[r²SCAN] Pb2ZrTiO6 (R3m), Sc on Zr's site (remark: this charge state isn't settled): distance from the Sc atom to its nearest neighbour, O (charge +1) = 2.00 Å, displacement of the Sc atom from the lattice site (charge +1) = 0.36 Å, distance from the Sc atom to its nearest neighbour, O (charge -1) = 2.03 Å, displacement of the Sc atom from the lattice site (charge -1) = 0.10 Å
[HSE06] ferroelectric LiTaO3 (R3c), Sc on Ta's site (remark: this charge state isn't settled): distance from the Sc atom to its nearest neighbour, O (charge -2) = 2.03 Å, displacement of the Sc atom from the lattice site (charge -2) = 0.02 Å